DFT results

[CCSD(T)//ωB97X-D3(BJ)] gas-phase dissociative ionization e⁻ + GeMe2Cl → GeMeCl + CH3⁺ + 2 e⁻ (remark: not checked against measurements): thermochemical onset at 0 K = 11.51 eV
[rev-vdW-DF2] reaction Al(dmap)I2* → AlI2* + dmap* on Al/Ni-terminated NiAl(110), dmap: 1-dimethylamino-2-propoxide (remark: this method puts whole depositions too far uphill; a bond is so stretched that an adsorbate may be little more than its pieces): energy change of the surface reaction, each species adsorbed on its own = 0.50 eV
[BEEF-vdW on rev-vdW-DF2 geometries] bare (100) surface of TiN, ordered monolayer of the carboxylic acid C9H18O2 (R-COOH → RCOO* + ½ H2, R = octyl), 4.48 molecules per square nanometre, with 2 in the computational cell (remark: this kind of calculation missed its lab check; such changes were mostly too negative): work-function modification Δϕ due to the coating = 0.24 eV
[r²SCAN] 4H-SiC (space group P63mc), I on C's site, on the 2b site with 4 Si neighbours at a mean 1.88 Å (remark: this charge state isn't settled): distance between I and its nearest neighbor Si in the -1 charge state = 2.40 angstrom, displacement of I from the lattice site in charge state -1 = 0.07 angstrom